1. SbTeCl (P3m1), sheet, 1 monolayer: PET-OMAD-S+D3(BJ) (machine-learned potential) cleavage energy 0.46 J/m²